Simulation summary

With RPBE on rescaled r2SCAN geometries, we obtain for a pair of C atoms occupying interstitial sites in Cu (space group Fm-3m) (108-site cell, d(C–C) = 1.34 Å, 3 bridging host atoms, one C 4-fold and one 6-fold coordinated by Cu) (remark: not checked against measurements) a binding energy (positive if they attract) of 0.026 eV.